DFT results

AlNiCoTi (space group P4mm) was studied in SCAN, where its formation energy per atom equals -0.6 eV/atom.
Within PET-OMat-S (machine-learned potential), CdRe6GeC2 (space group P4/mmm) is found to have a formation energy per atom of 0.5 eV/atom.
Within PET-OMAD-S (machine-learned potential), Al2GaSb3 (space group Cc) is found to have a formation energy per atom of -0.1 eV/atom.
Within GGA-PBEsol, Nb2SnBaO6 (space group P4/mmm) is found to have a formation energy per atom of -2.5 eV/atom.